Computed values

Task: estimate the GFN1-xTB (tight binding) result for tungsten molybdenum selenide (W3MoSe8) in Pmm2 (biaxially strained by +1.5% in the (010) plane).
Answer: volume 19.5 Å³/atom